Simulation summary

HSE06-D3(BJ)//r²SCAN+rVV10 predicts that the reaction C4H12NSi* + H2 → C4H13NSi + H* at a full inhibitor layer of bis(dimethylamino)dimethylsilane (bound by SiMe2(NMe2)2 + H* → SiC4H12N* + C2H7N; 2.1 per nm²) on a-SiO2 with a surface OH coverage of 4.1 per nm² (1.45 nm² cell) (remark: r2SCAN+rVV10 missed its lab check on layers' densities and losses; one patch of a glass that a learned potential made; the slab has a lower form) has a reaction barrier from the adsorbed state of 2.58 eV, a transition-state energy relative to the separated reactants of 2.49 eV, a reaction energy before product desorption, relative to the separated reactants of 0.93 eV, a reaction energy between isolated reactants and isolated products of 1.67 eV and a ΔE_des (gaseous product) of 0.75 eV.
rev-vdW-DF2//r²SCAN+rVV10 predicts that the reaction Cl* + H* → HCl(g) (recombinative desorption) at the two atoms of one dimer (Ge-Cl and Ge-H) on hydrogen-passivated (2×1) reconstruction of the germanium (001) surface, outside the reaction site (2.56 nm² cell) (remark: r2SCAN+rVV10 missed its lab check on barriers; a lower path may exist; no saddle was found) has a forward activation energy of 1.72 eV.
r²SCAN+rVV10 predicts that the reaction SiH2* → SiH* + H* (decomposition of an adsorbed fragment; the group's H moves to a surface Si atom that is two bonds from its site) bridging the two atoms of one dimer (Si and Si) on otherwise clean Si(001) surface in its 2×1 reconstruction under +1.5% in-plane strain (2.44 nm² cell) (remark: this method missed its lab check on barriers; the path was followed in a higher electronic state) has a forward activation energy of 1.24 eV and a reverse activation energy of 1.19 eV.
optB88-vdW//r²SCAN+rVV10 predicts that the reaction O-H* + MoOCl4 → O-MoOCl3* + HCl on O-covered TiN(111) (1 ML O in the sites the next N layer would occupy), 1/3 of the O carrying H (0.93 nm² cell) (remark: r2SCAN+rVV10 missed its lab check on barriers; a lower path may exist; includes a rearrangement of the surface) has a reaction barrier from the adsorbed state of 0.70 eV.
HSE06-D3(BJ)//r²SCAN+rVV10 predicts that the etch step Cl2(g) → Cl (held as an anion, near the surface but with no covalent bond to it) + Cl (on the site's own Ge and its neighbour Si), with the surface's Ge-Si (the named bond) parted (the first reaction of Cl2 near the Ge-Si dimer bond of (*Si)2(*SiCl)GeCl) on Cl-terminated Si0.5Ge0.5(100)-(2×1) surface with one Cl per dimer atom (at a site where one Si atom starts bonded to Cl at 2.04, Ge at 2.38, Ge at 2.39, Ge at 2.46 Å, 1.22 nm² cell) (remark: r2SCAN+rVV10 missed its lab check on barriers; another bond may react more easily; one random arrangement of the alloy) has an energy barrier from the adsorbed state of 0.69 eV, a transition-state energy relative to the separated reactants of 0.48 eV, a reverse activation energy of 0.50 eV and an effective barrier, defined as the largest rise from any state to a later state of 0.69 eV.
optB88-vdW//r²SCAN+rVV10 predicts that the reaction [C6H12BO2]* + MoCl5 → Cl* + [C6H12BO2]MoCl4* at a full inhibitor layer of pinacolborane (bound by HBpin → BC6H12O2* + ½ H2; 2.6 per nm²) on clean molybdenum (110) surface (1.54 nm² cell) (remark: not checked against measurements; from a constrained structure, not a true saddle; the adsorbed precursor is ionized, so this holds only at about one per cell) has a reaction barrier from the adsorbed state of 3.77 eV.
rev-vdW-DF2//r²SCAN+rVV10 predicts that the reaction RuO4 → RuO3* + O* at a full inhibitor layer of methanesulfonic acid (bound by MeSO3H → CH3SO3* + ½ H2; 5.7 per nm²), less one molecule per cell, on clean ruthenium (0001) surface (1.57 nm² cell) (remark: not checked against measurements; from a constrained structure, not a true saddle; its electronic state is in doubt; the inhibitors move aside, over an unknown barrier) has a reaction barrier from the adsorbed state of 0.88 eV.
rev-vdW-DF2//r²SCAN+rVV10 gives the reaction N-H* + SiMe2(tBu)(NMe2) → N-SiMe2(tBu)* + HNMe2 (SiMe2(tBu)(NMe2) = (tert-butyl)(dimethylamino)dimethylsilane) on amorphous Si3N4 with 4.3 NH2 and 4.3 NH per nm² (1.16 nm² cell) (remark: r2SCAN+rVV10 missed its lab check on barriers; its edge-sharing tetrahedra may be unusually reactive; one patch of a glass that a learned potential made; the slab has a lower form) a reaction barrier from the adsorbed state of 1.53 eV and a transition-state energy relative to the separated reactants of 0.90 eV.
r²SCAN+rVV10 gives the reaction O-H* + (O)2Hf(NEtMe)2* → (O)3Hf(NEtMe)* + HNEtMe (later ligand exchange; following O-H* + Hf(NEtMe)4 → O-Hf(NEtMe)3* + HNEtMe and then O-H* + O-Hf(NEtMe)3* → (O)2Hf(NEtMe)2* + HNEtMe; the grafted Hf is bonded to two O and one OH of the surface) on hydroxylated α-Al2O3(0001), with 15.3 bridging OH per nm² (1.37 nm² cell) (remark: this method missed its lab check on barriers) a forward activation energy of 0.06 eV, a ΔE‡_rev (adsorbed products) of 0.96 eV and an overall barrier height, largest energy difference between any state and a later, higher one, counting desorption of 1.00 eV.
optB88-vdW//r²SCAN+rVV10 predicts that the reaction [C6H3N3]H* + RuO4 → [C6H3N3]ORuO2(OH)* at a full inhibitor layer of benzotriazole (bound by benzotriazole → C6H4N3* + ½ H2; 4.7 per nm²) on bare Cu(111) (1.48 nm² cell) (remark: not checked against measurements; from a constrained structure, not a true saddle; the adsorbed precursor is ionized, so this holds only at about one per cell) has a reaction barrier from the adsorbed state of 0.88 eV.
r²SCAN+rVV10 gives the reaction C3H8(g) → CH(CH3)2* + H* (dissociative adsorption; CH(CH3)2 goes to the Si atom and H to the C atom) at an atom of a step's edge and a top atom bonded to it (bare Si and bare C) on H-covered 4H-SiC(000-1) with bilayer steps, apart from the reacting sites (2.62 nm² cell) (remark: this method missed its lab check on barriers) an energy barrier measured from the adsorbed state of 1.54 eV, a transition-state energy relative to the separated reactants of 1.16 eV, a reverse activation energy of 3.40 eV and an energetic span of the reaction path (largest rise from any state to a later one) of 1.54 eV.
rev-vdW-DF2//r²SCAN+rVV10 predicts that the reaction O-Mg(C5H5)* + H2O → O-Mg(OH)* + CpH (co-reactant's ligand exchange; following O-H* + MgCp2 → O-Mg(C5H5)* + CpH; the grafted Mg is bonded to one O and two OH of the surface) on hydroxylated MgO(111), with 13.1 bridging OH per nm² (0.91 nm² cell) (remark: r2SCAN+rVV10 missed its lab check on barriers; a lower path may exist) has an energy barrier measured from the adsorbed state of 0.91 eV, a transition-state energy relative to the separated reactants of 0.20 eV, a ΔE‡_rev (adsorbed products) of 0.24 eV and an overall barrier height, largest energy difference between any state and a later, higher one, counting desorption of 0.92 eV.
r²SCAN+rVV10 gives the reaction WCl5 → WCl4* + Cl* at a full inhibitor layer of acetic acid (bound by AcOH → C2H3O2* + ½ H2; 7.4 per nm²), less one molecule per cell, on clean tungsten (110) surface (1.48 nm² cell) (remark: not checked against measurements; the adsorbed precursor is ionized, so this holds only at about one per cell; the inhibitors move aside, over an unknown barrier) a reaction barrier from the adsorbed state of 1.86 eV.
rev-vdW-DF2//r²SCAN+rVV10 gives the reaction O-[C3H9Si]* + Ru(EtCp)2 → O-Ru(EtCp)* + [C3H9Si]EtCp (Ru(EtCp)2 = bis(ethylcyclopentadienyl)ruthenium) at a full inhibitor layer of (dimethylamino)trimethylsilane (bound by SiMe3(NMe2) + H* → SiC3H9* + C2H7N; 3.9 per nm²) on a-Ta2O5 with a surface OH coverage of 4.7 per nm² (1.27 nm² cell) (remark: not checked against measurements; crowded by its periodic images; from a constrained structure, not a true saddle; one patch of a glass that a learned potential made; the slab has a lower form) a reaction barrier from the adsorbed state of 6.61 eV.